Computed values

When Ti2Si2O7 (C2/m) (+2.25% uniaxial strain along [010]) is calculated with PBEsol+DMFT, the highest long-lived on-site d-electron moment in the paramagnetic (PM) phase is 0.963 μB and the largest instantaneous d-shell magnetic moment is 1.303 μB. We ran PBEsol+DMFT on hexagonal Ca1 H1 Mn1 P1 (P63mc) (remark: not the ground state) and found that its highest long-lived on-site d-electron moment in the paramagnetic (PM) phase is 3.401 μB and its largest instantaneous d-shell magnetic moment is 3.575 μB. We ran PBEsol+DMFT on tetragonal Fe4 V3 (I4/mmm) (under biaxial strain of +1% in the (001) plane) and found that its highest long-lived on-site d-electron moment in the paramagnetic (PM) phase is 1.211 μB, its largest instantaneous d-shell magnetic moment is 2.054 μB and its mass enhancement m*/m is 2.695. We ran PBEsol+DMFT on orthorhombic Cu1 Ni3 (Pmm2) and found that its highest long-lived on-site d-electron moment in the paramagnetic (PM) phase is 0.328 μB, its largest instantaneous d-shell magnetic moment is 1.024 μB and its mass enhancement m*/m is 2.283.